First-principles data

Crystal  Space group  Case  Theory  Calculated band gap [eV]
Sc6TeO12  R-3  (10-11) surface, 11.8 Å film  DFT-HSE06  4.73